r²SCAN+U run on orthorhombic Mg₂FeGaAl₂O₈ (Imm2, #44) finished: volume = 9.8 Å³ per atom